Simulation summary

## Mn4As2S [I-4m2]
r²SCAN results
calculated band gap: 0.4 eV

## CdBe4CaAs4 [P-3m1, no. 164]
HSE results
calculated band gap: 0.8 eV